Calculated properties

compound & space group & system & method & remark & result & observed \\
\hline
Zn$_{3}$HgCa$_{2}$O$_{6}$ & P3m1, No. 156 & - & LDA & doubtful: the gap is so narrow that the bands may be crossed or inverted & computed smallest direct gap 0.091 eV & - \\
AlGa$_{6}$YN$_{8}$ & P$\bar{4}$2m, No. 111 & - & r²SCAN & - & computed smallest direct gap 2.526 eV & - \\
barium aluminum tantalate & Fm$\bar{3}$m, No. 225 & - & HSEsol & - & computed smallest direct gap 5.225 eV & - \\
MgHg4Se4Te & I-4m2 & - & HSE & - & computed smallest direct gap 0.230 eV & - \\
AgRbTe & P$\bar{6}$m2, No. 187 & on the lattice of CsAgTe & r²SCAN+SOC & - & computed smallest direct gap 0.555 eV & - \\
CdPb$_{6}$STe$_{6}$ & R3m, No. 160 & +1.5% biaxial strain in the (0001) plane & HSE & - & computed smallest direct gap 1.004 eV; energy relative to the unstrained cell 3.000 meV/atom; mean in-plane stress, positive in tension 0.974 GPa & - \\
ordered Mg$_{0.5}$Cd$_{0.5}$S & R3m, No. 160 & +1.5% biaxial strain in the (0001) plane & GLLB-SC & - & computed smallest direct gap 3.539 eV & - \\
ordered In$_{0.6}$Ga$_{0.2}$Al$_{0.2}$P & R3m & - & r²SCAN & - & computed smallest direct gap 1.127 eV & - \\
Ca$_{2}$SrSe$_{3}$ & P$\bar{3}$m1, No. 164 & - & LDA & - & computed smallest direct gap 2.638 eV & - \\
monoclinic digallium trisulfide & Cc, No. 9 & -0.5% uniaxial strain along [010] & HSE & - & computed smallest direct gap 2.924 eV; energy relative to the unstrained cell 0.095 meV/atom; uniaxial stress, positive in tension -0.265 GPa & unstrained Ga2S3 (α, monoclinic, Cc): optical gap 3.44 eV \\
Ga$_{4}$InP$_{3}$As$_{2}$ & R3m, No. 160 & at 1.5 GPa & HSE & - & computed smallest direct gap 1.669 eV & - \\
In$_{2}$ScN$_{3}$ & P3m1, No. 156 & +2% biaxial strain in the (0001) plane, other dimensions held & DD-RSH-CAM & - & computed smallest direct gap 1.379 eV & - \\
WTa2S2Se4 & Cm & - & HSE06+D3(BJ) & - & computed smallest direct gap 0.544 eV & - \\
Ba2ZrHfO6 & P4/mmm & - & B1WC & - & computed smallest direct gap 4.910 eV & - \\
SnPb$_{2}$Mg$_{2}$S$_{5}$ & R3m, No. 160 & +1.2% uniaxial strain along [0001] & vdW-DF-C09 & - & computed smallest direct gap 0.904 eV & - \\
Zn2InPN4 & I-4 & on the lattice of Zn2GaPN4 & r²SCAN & - & computed smallest direct gap 2.745 eV & - \\
InAl3Sb4 & I-42m & - & r²SCAN & - & computed smallest direct gap 1.489 eV & - \\
Zn3BiI3 & Pm & - & HSE & - & computed smallest direct gap 0.992 eV & - \\
Cd4Al3GaAs4O4 & P1 & on the lattice of Mg4Al3GaAs4O4 & optB86b-vdW & - & computed smallest direct gap 0.573 eV & - \\
Ga$_{2}$Cd$_{2}$S$_{5}$ & P$\bar{3}$m1, No. 164 & on the lattice of Mg2Ga2S5 & BEEF-vdW & - & computed smallest direct gap 0.597 eV & - \\
HfSnS4 & P3m1 & +1.5% biaxial strain in the (0001) plane, other dimensions held & r²SCAN+D3(BJ) & - & computed smallest direct gap 2.131 eV & - \\
BiMg$_{2}$K$_{3}$O$_{6}$ & C2/m, No. 12 & - & HISS+SOC & - & computed smallest direct gap 4.817 eV & - \\
ZnSbI & Cmcm, No. 63 & - & r²SCAN+rVV10 & - & computed smallest direct gap 0.780 eV & - \\
Zn$_{3}$MgS$_{2}$Te$_{2}$ & R3m, No. 160 & - & HISS+SOC & - & computed smallest direct gap 1.472 eV & - \\